Simulation summary

HfTe2Cl2 in C2/m, (110) face, 10.7 Å slab by PBEsol => mean distance to the nearest neighbour 2.623 Å, distance between the film's outermost nuclei 10.91 Å, shortest distance between two atoms 2.341 Å
Nb2Te3 in P2_1/m by r²SCAN+D3(BJ)-ATM (remark: doubtful: it includes the strain energy of another functional's geometry) => formation energy -0.53 eV per atom